At the DFT-PBE level, a sheet of Mo2SeTe3 (+1% uniaxial strain along a shortest lattice vector) (remark: doubtful) shows an ionization potential of 5.12 eV.